Relaxed structures from a DFT study of these cases:
- a Si vacancy with added 4 H near the interface of SiO2 on the polar faces of 4H-SiC
- a Si vacancy near the interface of SiO2 on the polar faces of 4H-SiC

They can include metastable forms and reference structures, such as a clean host or a free molecule. Learned potentials proposed many of the starting structures, and made any amorphous part.

A periodic cell (C91H12O63Si119, charge +4), relaxed in HSE06:
285
Lattice="11.0972 0 0 -0.4268 11.089 0 -0.8096 0.6209 25.9901" pbc="T T T"
C 4.057 4.645 0.505
C 4.927 1.643 0.646
C 3.166 7.637 0.632
C 7.954 1.058 0.73
C 0.964 5.312 0.719
C 6.152 6.875 0.707
C 8.271 9.04 0.711
C 10.843 0.125 0.766
C 1.88 2.392 0.76
C 10.005 3.063 0.787
C 7.024 3.901 0.783
C 9.177 6.077 0.807
C 0.176 8.3 0.807
C 5.297 9.827 0.784
C 2.309 10.571 0.757
Si 3.62 2.908 1.225
Si 2.745 5.863 1.161
Si 6.588 2.187 1.346
Si 5.731 5.142 1.292
Si 7.848 7.331 1.349
Si 4.871 8.097 1.331
Si 1.888 8.83 1.337
Si 7.026 10.338 1.264
Si 1.451 0.673 1.374
Si 0.598 3.59 1.377
Si 8.728 4.329 1.387
Si -0.233 6.595 1.431
Si 9.976 9.511 1.375
Si 4.025 11.054 1.355
Si 9.624 1.377 1.492
C 2.738 5.853 3.121
C 6.581 2.162 3.238
C 3.608 2.91 3.159
C 5.716 5.122 3.197
C 7.865 7.328 3.237
C 4.866 8.082 3.219
C 1.892 8.816 3.232
C 7.022 10.322 3.19
C 4.021 11.047 3.24
C 1.455 0.679 3.259
C 9.588 1.399 3.332
C 0.606 3.62 3.262
C 8.723 4.367 3.265
C -0.234 6.581 3.29
C 9.988 9.532 3.261
Si 6.157 0.439 3.844
Si 3.169 1.192 3.837
Si 5.296 3.398 3.828
Si 2.327 4.137 3.803
Si 7.425 5.603 3.841
Si 4.434 6.35 3.806
Si 1.485 7.082 3.834
Si 6.58 8.582 3.819
Si 3.593 9.318 3.847
Si 0.196 1.907 3.905
Si 8.285 2.643 3.875
Si 10.432 4.854 3.878
Si 9.57 7.814 3.874
Si 0.605 10.037 3.865
Si 8.713 10.761 3.882
C 6.152 0.427 5.748
C 5.294 3.391 5.742
C 2.323 4.137 5.728
C 7.425 5.603 5.748
C 4.434 6.351 5.722
C 1.476 7.083 5.743
C 6.574 8.574 5.732
C 3.162 1.187 5.75
C 0.181 1.909 5.792
C 8.279 2.642 5.768
C 10.425 4.859 5.77
C 9.569 7.816 5.77
C 3.589 9.314 5.754
C 0.602 10.041 5.772
C 8.707 10.764 5.774
Si 6.567 2.148 6.35
Si 5.71 5.121 6.335
Si -0.232 6.587 6.347
Si 7.849 7.335 6.334
Si 4.865 8.074 6.335
Si 1.46 0.682 6.376
Si 9.56 1.405 6.36
Si 3.591 2.906 6.358
Si 0.622 3.639 6.359
Si 8.712 4.368 6.351
Si 2.743 5.853 6.356
Si 1.887 8.809 6.359
Si 9.992 9.541 6.374
Si 6.999 10.288 6.363
Si 4.012 11.042 6.351
C 5.705 5.125 8.245
C -0.231 6.59 8.247
C 7.846 7.337 8.238
C 1.449 0.685 8.287
C 9.552 1.398 8.253
C 6.56 2.139 8.254
C 3.587 2.904 8.277
C 0.621 3.639 8.26
C 8.713 4.362 8.256
C 2.736 5.853 8.277
C 4.863 8.073 8.254
C 1.88 8.81 8.271
C 9.986 9.544 8.286
C 6.993 10.289 8.278
C 4.001 11.043 8.263
Si 10.021 3.105 8.83
Si 6.971 3.87 8.809
Si 9.15 6.114 8.796
Si 6.145 6.844 8.846
Si 5.273 9.806 8.847
Si 7.85 0.929 8.882
Si 4.856 1.673 8.893
Si 1.886 2.413 8.899
Si 4.01 4.623 8.891
Si 1.032 5.355 8.891
Si 3.159 7.578 8.874
Si 0.174 8.309 8.873
Si 8.271 9.052 8.864
Si 2.299 10.539 8.873
Si -0.692 11.277 8.882
C 10.03 3.078 10.715
C 6.961 3.866 10.68
C 9.151 6.114 10.675
C 7.838 0.923 10.83
C 4.848 1.683 10.844
C 1.881 2.42 10.83
C 4.017 4.632 10.828
C 1.032 5.352 10.833
C 6.152 6.857 10.8
C 3.16 7.588 10.805
C 0.16 8.303 10.793
C 8.255 9.042 10.817
C 5.25 9.82 10.751
C 2.282 10.543 10.784
C -0.708 11.274 10.802
Si 8.715 4.338 11.067
Si 7.881 7.289 11.281
Si 6.936 10.28 11.35
Si 1.428 0.69 11.379
Si 9.545 1.408 11.442
Si 6.57 2.184 11.405
Si 0.579 3.624 11.439
Si 5.749 5.112 11.353
Si 2.747 5.867 11.434
Si -0.27 6.57 11.381
Si 4.864 8.115 11.351
Si 1.861 8.82 11.367
Si 9.978 9.547 11.362
Si 3.974 11.042 11.383
Si 3.569 2.923 11.471
C 8.739 4.304 12.802
O 8.074 7.079 13.175
C 1.406 0.682 13.261
C 5.834 5.167 13.255
C -0.302 6.531 13.33
C 4.976 8.232 13.315
C 1.827 8.82 13.287
C 9.918 9.522 13.254
C 6.822 10.151 13.268
C 3.953 11.051 13.333
C 6.586 2.214 13.361
C 0.541 3.625 13.416
C 2.803 5.922 13.364
C 9.497 1.381 13.513
C 3.552 2.954 13.482
Si 10.19 4.774 13.841
Si 7.652 5.376 13.762
C 6.098 9.04 13.833
Si 6.045 0.527 13.939
Si 3.088 1.176 13.928
Si 8.327 2.866 13.88
Si 4.588 6.398 13.915
Si 1.412 7.087 13.898
Si 9.571 7.79 13.862
Si 3.494 9.331 13.867
Si 0.534 10.065 13.875
Si 0.171 1.871 14.002
Si 5.319 3.472 13.954
Si 2.232 4.233 14.042
Si 8.585 10.662 13.97
H 6.303 8.837 14.882
C 8.702 4.453 15.133
H 1.249 7.225 15.348
O 6.009 0.465 15.543
O 4.821 6.283 15.539
O 8.47 10.102 15.545
O 0.521 10.206 15.543
O 2.948 0.825 15.563
O 5.521 3.719 15.573
O 0.457 1.696 15.662
O 1.975 4.539 15.655
O 3.352 9.209 15.705
Si 8.713 8.536 15.937
H 3.23 10.159 15.947
O 7.41 7.619 16.144
Si 1.472 0.532 16.224
H 8.663 4.507 16.217
Si 5.193 5.005 16.495
H 7.101 7.02 16.841
O 2.481 6.8 17.042
Si 6.233 0.795 17.109
Si 2.401 5.158 17.093
H 10.445 1.837 17.157
Si 3.128 8.239 17.236
O 7.463 1.807 17.275
O 3.9 4.65 17.375
O 6.286 5.42 17.615
O 9.304 8.689 17.566
O 4.879 1.441 17.709
O 6.143 10.427 17.742
O 4.634 8.225 17.753
H 9.886 9.436 17.797
O 1.23 11.482 17.811
O 9.986 1.424 17.897
O 2.135 9.14 18.084
O 1.527 4.645 18.331
Si 8.612 2.104 18.388
O 8.764 3.722 18.5
Si 5.689 9.144 18.594
O 9.018 6.394 18.667
O 6.983 8.189 18.836
Si 8.55 7.889 18.965
Si 1.526 10.37 18.985
Si 4.574 2.236 19.108
O 3.023 2.652 19.215
Si 5.908 5.059 19.225
O 5.542 3.498 19.262
Si 8.747 4.993 19.499
O 0.084 10.028 19.616
Si 1.915 3.741 19.657
H 4.861 5.945 19.723
O 8.167 1.39 19.757
O 4.967 9.612 19.925
O 0.564 3.007 20.149
O 7.261 5.242 20.082
O 5 1.198 20.25
O 9.168 8.594 20.213
O 2.582 10.671 20.162
O 9.827 4.827 20.651
Si 4.142 10.797 20.674
O 2.475 4.674 20.864
Si -0.933 9.707 20.867
Si 8.68 1.147 21.285
Si -0.459 3.568 21.299
O 9.261 10.956 21.287
O 9.573 2.436 21.675
O 1.054 6.675 21.753
O -0.162 9.008 22.069
O 7.368 0.94 22.201
Si 1.691 5.245 22.187
O 4.592 10.673 22.198
O 0.473 4.178 22.475
Si 0.225 7.608 22.789
Si 5.652 11.546 23.097
O 9.975 6.8 23.209
O 2.561 5.514 23.504
O 5.209 1.581 23.807
O 8.836 4.468 24.1
O 1.173 7.899 24.054
O 4.126 3.711 24.228
O 9.729 2.034 24.308
O 5.087 6.01 24.319
O 3.945 8.207 24.277
O 6.677 8.267 24.286
O 2.364 10.123 24.326
O 8.717 10.378 24.34
O 6.181 10.677 24.322
O -0.007 11.273 24.328
O 2.627 1.591 24.363
Si 9.58 5.886 24.487
Si 3.699 5.184 24.62
Si 4.075 2.216 24.751
Si 5.323 7.531 24.831
Si 2.453 8.578 24.778
Si 7.326 9.678 24.851
Si 1.492 11.335 24.903
Si 9.626 11.641 24.895
Si 8.784 3.132 25.053
O 7.429 2.159 25.345
O -0.106 5.684 25.298
O 8.538 6.769 25.363
H 0.988 3.021 25.655
H 6.246 4.511 25.678
H -0.657 8.877 25.702
H 4.454 10.455 25.681

A periodic cell (C91H12O63Si119, charge +3, net moment 1 μB), relaxed in HSE06:
285
Lattice="11.0972 0 0 -0.4268 11.089 0 -0.8096 0.6209 25.9901" pbc="T T T"
C 4.057 4.641 0.507
C 4.928 1.639 0.647
C 3.165 7.633 0.632
C 7.955 1.054 0.732
C 0.964 5.307 0.722
C 6.152 6.871 0.708
C 8.271 9.036 0.711
C 10.844 0.12 0.767
C 1.881 2.388 0.762
C 10.006 3.058 0.788
C 7.025 3.897 0.783
C 9.177 6.073 0.808
C 0.177 8.296 0.808
C 5.298 9.823 0.784
C 2.311 10.567 0.759
Si 3.621 2.904 1.23
Si 2.746 5.858 1.166
Si 5.732 5.137 1.295
Si 4.871 8.093 1.334
Si 1.888 8.826 1.342
Si 7.027 10.334 1.269
Si 1.452 0.669 1.378
Si 6.589 2.183 1.35
Si 0.6 3.585 1.381
Si 8.729 4.325 1.39
Si -0.232 6.59 1.434
Si 7.849 7.327 1.352
Si 9.977 9.506 1.379
Si 4.027 11.049 1.359
Si 9.625 1.372 1.496
C 2.74 5.849 3.122
C 6.583 2.157 3.239
C 3.61 2.905 3.161
C 5.718 5.118 3.198
C 7.866 7.324 3.237
C 4.867 8.078 3.219
C 1.894 8.812 3.233
C 7.023 10.318 3.191
C 4.023 11.043 3.241
C 1.457 0.674 3.26
C 9.59 1.394 3.333
C 0.608 3.615 3.262
C 8.725 4.362 3.265
C -0.233 6.577 3.291
C 9.99 9.527 3.261
Si 6.159 0.435 3.85
Si 3.172 1.187 3.844
Si 5.298 3.393 3.833
Si 2.329 4.132 3.809
Si 7.427 5.599 3.846
Si 4.436 6.346 3.812
Si 1.486 7.078 3.839
Si 6.581 8.578 3.825
Si 0.199 1.902 3.91
Si 8.287 2.639 3.88
Si 10.434 4.849 3.883
Si 9.571 7.81 3.879
Si 3.595 9.313 3.853
Si 0.607 10.033 3.87
Si 8.715 10.756 3.888
C 6.155 0.422 5.75
C 5.297 3.387 5.742
C 2.327 4.133 5.728
C 7.428 5.599 5.747
C 4.438 6.348 5.723
C 1.48 7.079 5.743
C 6.576 8.57 5.733
C 3.166 1.182 5.752
C 0.184 1.905 5.792
C 8.282 2.637 5.768
C 10.428 4.855 5.769
C 9.571 7.812 5.77
C 3.592 9.31 5.755
C 0.605 10.036 5.773
C 8.71 10.759 5.775
Si 5.713 5.118 6.342
Si 7.851 7.332 6.341
Si 4.869 8.07 6.346
Si 1.463 0.677 6.383
Si 9.562 1.4 6.367
Si 6.57 2.144 6.357
Si 3.595 2.902 6.366
Si 0.625 3.635 6.365
Si 8.714 4.364 6.356
Si 2.747 5.849 6.363
Si -0.229 6.583 6.352
Si 1.891 8.804 6.367
Si 9.994 9.537 6.382
Si 7.001 10.283 6.373
Si 4.017 11.036 6.363
C 5.709 5.122 8.243
C -0.226 6.586 8.243
C 7.85 7.334 8.235
C 1.453 0.68 8.287
C 9.555 1.393 8.252
C 6.563 2.135 8.253
C 3.592 2.899 8.278
C 0.626 3.635 8.258
C 8.717 4.358 8.252
C 2.74 5.849 8.277
C 4.868 8.069 8.256
C 1.884 8.805 8.27
C 9.988 9.539 8.286
C 6.997 10.285 8.28
C 4.007 11.036 8.268
Si 10.025 3.101 8.833
Si 6.974 3.866 8.813
Si 9.153 6.112 8.798
Si 7.853 0.924 8.894
Si 4.861 1.668 8.904
Si 1.891 2.409 8.905
Si 4.015 4.619 8.898
Si 1.037 5.351 8.895
Si 6.15 6.841 8.858
Si 3.164 7.575 8.885
Si 0.178 8.305 8.877
Si 8.272 9.047 8.878
Si 5.28 9.799 8.87
Si 2.304 10.534 8.882
Si -0.689 11.273 8.888
C 10.035 3.076 10.71
C 6.965 3.864 10.675
C 9.156 6.11 10.668
C 7.844 0.923 10.827
C 4.854 1.678 10.844
C 1.886 2.415 10.83
C 4.022 4.628 10.828
C 1.036 5.347 10.828
C 6.159 6.853 10.797
C 3.164 7.584 10.806
C 0.164 8.298 10.787
C 8.256 9.037 10.818
C 5.262 9.81 10.768
C 2.288 10.539 10.785
C -0.704 11.271 10.799
Si 8.72 4.336 11.065
Si 7.884 7.285 11.295
Si 1.433 0.684 11.384
Si 9.548 1.407 11.447
Si 6.576 2.184 11.416
Si 0.583 3.62 11.441
Si 5.757 5.111 11.36
Si 2.751 5.865 11.438
Si -0.266 6.565 11.38
Si 4.869 8.101 11.389
Si 1.863 8.816 11.377
Si 9.98 9.542 11.362
Si 6.949 10.283 11.397
Si 3.984 11.034 11.401
Si 3.576 2.918 11.478
C 8.745 4.301 12.796
O 8.096 7.056 13.145
C 9.921 9.522 13.246
C 1.409 0.68 13.263
C 5.839 5.166 13.257
C -0.297 6.526 13.322
C 4.934 8.212 13.324
C 1.816 8.826 13.289
C 6.816 10.232 13.29
C 3.956 11.048 13.332
C 6.58 2.232 13.356
C 0.545 3.622 13.412
C 2.801 5.915 13.361
C 9.504 1.383 13.498
C 3.555 2.952 13.481
Si 10.192 4.771 13.835
Si 7.655 5.37 13.757
Si 9.572 7.791 13.838
Si 3.514 9.306 13.837
Si 6.086 0.507 13.911
Si 3.1 1.165 13.927
Si 8.323 2.861 13.866
Si 5.328 3.475 13.948
Si 4.597 6.412 13.897
Si 1.415 7.09 13.89
C 6.12 9.008 13.861
Si 0.529 10.057 13.87
Si 8.564 10.657 13.935
Si 0.169 1.868 13.994
Si 2.235 4.231 14.035
H 6.324 8.803 14.9
C 8.707 4.446 15.123
H 1.246 7.216 15.341
O 5.987 0.523 15.53
O 4.82 6.28 15.534
O 8.483 10.109 15.531
O 0.518 10.203 15.542
O 2.945 0.829 15.565
O 5.523 3.717 15.573
O 0.446 1.691 15.661
O 1.97 4.535 15.653
O 3.335 9.201 15.707
Si 8.713 8.537 15.889
H 3.219 10.154 15.932
O 7.529 7.48 16.126
Si 1.469 0.529 16.213
H 8.663 4.511 16.206
Si 5.192 5.004 16.487
H 6.975 7.243 16.878
O 2.488 6.801 17.041
Si 6.215 0.83 17.083
H 10.417 1.804 17.123
Si 2.404 5.16 17.083
Si 3.126 8.249 17.209
O 7.448 1.837 17.286
O 3.896 4.641 17.371
O 9.314 8.705 17.53
O 6.267 5.402 17.629
O 4.871 1.474 17.715
O 4.632 8.241 17.747
H 9.827 9.506 17.741
O 6.122 10.461 17.729
O 1.227 11.478 17.806
O 9.973 1.429 17.893
O 2.132 9.129 18.088
O 1.529 4.653 18.329
Si 8.606 2.119 18.385
O 8.769 3.734 18.516
Si 5.687 9.169 18.571
O 9.037 6.413 18.678
O 6.991 8.206 18.761
Si 8.561 7.913 18.918
Si 1.532 10.367 18.975
Si 4.567 2.248 19.118
O 3.011 2.649 19.234
Si 5.895 5.07 19.229
O 5.521 3.514 19.317
Si 8.741 5.015 19.501
O 0.098 10.045 19.634
Si 1.909 3.75 19.653
H 4.857 5.967 19.731
O 8.171 1.402 19.76
O 4.998 9.617 19.929
O 0.551 3.027 20.149
O 7.254 5.266 20.08
O 9.141 8.639 20.177
O 2.597 10.662 20.15
O 5.001 1.201 20.253
O 9.812 4.846 20.665
Si 4.153 10.796 20.664
O 2.469 4.68 20.867
Si -0.942 9.72 20.856
Si 8.68 1.16 21.284
Si -0.47 3.586 21.299
O 9.266 10.973 21.298
O 9.567 2.451 21.684
O 1.052 6.681 21.756
O -0.194 9 22.063
O 7.369 0.947 22.204
Si 1.687 5.249 22.187
O 4.594 10.673 22.195
O 0.466 4.187 22.479
Si 0.214 7.61 22.787
Si 5.652 11.546 23.093
O 9.971 6.794 23.212
O 2.557 5.515 23.507
O 5.208 1.578 23.81
O 8.837 4.462 24.104
O 1.163 7.909 24.051
O 4.12 3.708 24.227
O 9.732 2.029 24.311
O 5.085 6.005 24.32
O 3.94 8.199 24.277
O 6.673 8.264 24.288
O 2.368 10.121 24.329
O 8.717 10.373 24.343
O 6.182 10.675 24.317
O -0.005 11.266 24.331
O 2.626 1.588 24.366
Si 9.579 5.88 24.49
Si 3.696 5.182 24.622
Si 4.074 2.213 24.753
Si 5.32 7.526 24.833
Si 2.449 8.574 24.779
Si 7.324 9.676 24.853
Si 1.493 11.331 24.907
Si 9.628 11.635 24.898
Si 8.786 3.126 25.056
O 7.431 2.155 25.346
O -0.105 5.682 25.299
O 8.537 6.763 25.364
H 0.989 3.016 25.657
H 6.247 4.507 25.679
H -0.655 8.873 25.703
H 4.455 10.452 25.682

A periodic cell (C91H12O63Si119, charge +2), relaxed in HSE06:
285
Lattice="11.0972 0 0 -0.4268 11.089 0 -0.8096 0.6209 25.9901" pbc="T T T"
C 4.041 4.623 0.515
C 3.153 7.613 0.649
C 7.942 1.034 0.745
C 4.916 1.621 0.658
C 0.95 5.287 0.735
C 6.138 6.851 0.718
C 8.255 9.02 0.715
C 10.831 0.102 0.778
C 1.867 2.368 0.771
C 9.993 3.039 0.801
C 7.011 3.877 0.793
C 9.163 6.054 0.819
C 0.163 8.277 0.818
C 5.286 9.804 0.791
C 2.299 10.547 0.769
Si 3.607 2.884 1.241
Si 2.731 5.839 1.181
Si 5.717 5.117 1.306
Si 4.858 8.074 1.346
Si 7.014 10.315 1.282
Si 1.44 0.649 1.39
Si 6.576 2.163 1.364
Si 0.587 3.565 1.396
Si 8.715 4.306 1.403
Si -0.246 6.571 1.446
Si 7.835 7.309 1.361
Si 1.875 8.806 1.355
Si 9.962 9.487 1.388
Si 4.014 11.03 1.37
Si 9.612 1.352 1.51
C 2.726 5.828 3.133
C 6.569 2.138 3.248
C 3.596 2.884 3.169
C 5.703 5.098 3.205
C 7.852 7.306 3.244
C 4.854 8.059 3.228
C 1.88 8.792 3.243
C 7.01 10.299 3.201
C 4.011 11.022 3.249
C 1.444 0.654 3.27
C 9.578 1.374 3.344
C 0.595 3.594 3.273
C 8.711 4.343 3.275
C -0.246 6.557 3.3
C 9.975 9.508 3.269
Si 5.284 3.373 3.845
Si 2.317 4.111 3.822
Si 4.423 6.327 3.825
Si 6.567 8.558 3.838
Si 6.146 0.414 3.864
Si 3.16 1.165 3.858
Si 0.186 1.881 3.924
Si 8.273 2.619 3.894
Si 10.42 4.829 3.896
Si 7.413 5.58 3.857
Si 1.472 7.058 3.853
Si 9.557 7.79 3.892
Si 3.581 9.294 3.867
Si 0.593 10.013 3.883
Si 8.7 10.736 3.902
C 5.283 3.366 5.748
C 2.315 4.11 5.737
C 4.424 6.328 5.731
C 6.561 8.55 5.741
C 6.14 0.402 5.759
C 3.154 1.159 5.764
C 0.173 1.882 5.801
C 8.268 2.616 5.777
C 10.415 4.834 5.778
C 7.413 5.58 5.753
C 1.465 7.059 5.752
C 9.556 7.792 5.777
C 3.577 9.29 5.765
C 0.591 10.016 5.78
C 8.695 10.739 5.785
Si 1.452 0.654 6.4
Si 9.55 1.38 6.38
Si 6.554 2.123 6.371
Si 3.583 2.878 6.382
Si 0.612 3.613 6.376
Si 8.698 4.345 6.369
Si 5.699 5.097 6.355
Si 2.733 5.827 6.374
Si -0.244 6.563 6.367
Si 7.835 7.312 6.358
Si 4.855 8.052 6.363
Si 1.876 8.785 6.382
Si 9.98 9.517 6.395
Si 6.985 10.262 6.39
Si 4.005 11.013 6.384
C 5.693 5.098 8.246
C 7.83 7.317 8.241
C 1.445 0.656 8.3
C 9.546 1.375 8.259
C 6.546 2.114 8.259
C 3.58 2.872 8.29
C 0.613 3.612 8.263
C 8.699 4.341 8.255
C 2.726 5.824 8.277
C -0.244 6.567 8.252
C 4.851 8.05 8.265
C 1.87 8.786 8.28
C 9.976 9.52 8.29
C 6.98 10.266 8.289
C 3.997 11.01 8.288
Si 10.008 3.089 8.84
Si 6.958 3.844 8.828
Si 9.13 6.098 8.817
Si 7.84 0.907 8.897
Si 4.848 1.639 8.93
Si 1.878 2.386 8.918
Si 4 4.595 8.909
Si 1.022 5.33 8.9
Si 6.131 6.817 8.877
Si 3.147 7.55 8.894
Si 0.162 8.286 8.892
Si 8.26 9.029 8.895
Si 5.27 9.773 8.904
Si 2.297 10.51 8.909
Si -0.698 11.25 8.901
C 10.021 3.072 10.711
C 6.947 3.836 10.685
C 9.128 6.099 10.675
C 7.84 0.916 10.813
C 1.873 2.392 10.839
C 4.001 4.596 10.829
C 1.02 5.324 10.825
C 6.128 6.818 10.784
C 3.137 7.55 10.797
C 0.151 8.28 10.797
C 8.252 9.024 10.806
C 5.262 9.776 10.812
C 2.287 10.512 10.814
C -0.707 11.255 10.811
C 4.842 1.639 10.87
Si 8.697 4.331 11.082
Si 1.433 0.661 11.402
Si 9.543 1.406 11.433
Si 6.566 2.155 11.438
Si 0.57 3.604 11.44
Si 5.735 5.081 11.376
Si 2.732 5.832 11.445
Si -0.291 6.539 11.374
Si 7.844 7.273 11.374
Si 4.85 8.051 11.414
Si 1.857 8.784 11.404
Si 9.966 9.524 11.379
Si 6.968 10.264 11.405
Si 3.567 2.889 11.493
Si 3.984 10.99 11.47
C 8.715 4.291 12.811
C 6.993 10.478 13.249
C 1.424 0.665 13.295
C 5.788 5.071 13.264
C -0.308 6.502 13.302
C 7.916 7.171 13.292
C 4.664 8.005 13.278
C 1.818 8.79 13.293
C 9.961 9.53 13.286
C 6.574 2.183 13.378
C 0.532 3.609 13.424
C 2.751 5.844 13.372
C 3.965 10.982 13.411
C 9.541 1.421 13.451
C 3.542 2.912 13.477
H 7.125 7.822 13.671
Si 10.155 4.756 13.841
Si 7.61 5.37 13.786
Si 9.567 7.779 13.755
Si 0.167 1.867 13.929
Si 8.311 2.848 13.871
Si 4.544 6.29 13.918
Si 1.396 7.059 13.882
Si 0.57 10.026 13.87
Si 8.672 10.74 13.928
Si 6.098 0.451 13.971
Si 3.12 1.145 13.963
Si 5.311 3.415 13.958
Si 2.217 4.184 14.045
Si 3.5 9.23 14.026
C 8.689 4.364 15.135
H 1.189 7.158 15.341
O 9.558 7.9 15.54
O 0.597 10.158 15.544
O 6.04 0.46 15.591
O 2.888 1.006 15.606
O 5.497 3.636 15.591
O 4.843 6.199 15.552
O 8.651 10.438 15.572
O 0.359 1.593 15.723
O 1.959 4.48 15.666
O 3.292 8.97 15.654
H -0.674 7.809 15.971
O 7.024 8.433 15.966
H 8.666 4.404 16.221
Si 1.539 0.433 16.26
Si 8.467 9.03 16.302
H 6.631 7.657 16.374
H -0.343 1.786 16.453
Si 5.184 4.923 16.512
Si 6.241 0.796 17.136
Si 2.398 5.149 17.083
O 2.462 6.766 17.064
Si 3.098 8.261 17.109
O 7.543 1.759 17.274
O 3.875 4.588 17.391
O 4.94 1.55 17.737
O 6.258 5.316 17.653
O 10.094 1.805 17.814
O 4.573 8.239 17.767
O 9.007 8.96 17.791
O 6.101 10.472 17.881
O 1.161 11.445 17.859
O 2.085 9.087 18.073
O 1.497 4.616 18.313
Si 8.598 2.222 18.388
H -0.308 2.006 18.46
O 8.656 3.826 18.555
Si 5.598 9.13 18.638
O 8.973 6.511 18.741
Si 8.454 8.022 19.017
O 6.847 8.153 18.962
Si 1.478 10.272 18.996
Si 4.552 2.258 19.149
O 2.979 2.626 19.244
Si 5.853 5.089 19.258
O 5.469 3.535 19.438
Si 8.672 5.12 19.538
Si 1.887 3.742 19.64
O 8.262 1.429 19.743
H 4.798 5.996 19.696
O 0.067 9.983 19.706
O 4.876 9.577 19.984
O 0.49 3.027 20.108
O 7.19 5.316 20.143
O 2.52 10.65 20.177
O 4.947 1.177 20.264
O 9.039 8.595 20.377
O 9.775 4.871 20.67
Si 4.071 10.781 20.687
O 2.431 4.666 20.86
Si -0.986 9.684 20.91
Si 8.683 1.163 21.294
Si -0.514 3.609 21.291
O 9.279 10.996 21.338
O 9.541 2.473 21.709
O 1.037 6.685 21.769
O -0.21 9.011 22.141
O 7.34 0.945 22.17
Si 1.667 5.248 22.184
O 4.533 10.693 22.221
O 0.448 4.181 22.461
Si 0.196 7.603 22.811
Si 5.632 11.542 23.081
O 9.962 6.766 23.227
O 2.544 5.494 23.504
O 5.223 1.583 23.832
O 8.821 4.441 24.118
O 1.15 7.865 24.084
O 4.094 3.689 24.238
O 9.719 2.011 24.322
O 5.068 5.985 24.329
O 3.924 8.177 24.292
O 6.657 8.246 24.301
O 2.344 10.09 24.34
O 6.18 10.661 24.293
O -0.015 11.257 24.345
O 2.629 1.556 24.372
O 8.708 10.355 24.356
Si 9.566 5.858 24.503
Si 3.676 5.165 24.628
Si 4.069 2.195 24.765
Si 5.305 7.506 24.844
Si 2.432 8.547 24.797
Si 7.308 9.662 24.855
Si 1.484 11.308 24.918
Si 9.616 11.617 24.909
Si 8.774 3.106 25.07
O -0.121 5.652 25.314
O 7.423 2.133 25.36
O 8.524 6.743 25.374
H 0.975 2.996 25.667
H 6.233 4.486 25.689
H -0.668 8.854 25.713
H 4.446 10.432 25.688
